DFT results

According to DFT (LDA), Zn2SnSiAs4 [I-42m] (remark: doubtful: the gap is so narrow that the bands may be crossed or inverted) has a calculated electronic band gap of 0.05 eV.
At the DFT-PBEsol level, Cu1 Pt3 [Cmmm, orthorhombic] shows a calculated electronic band gap of 0.00 eV.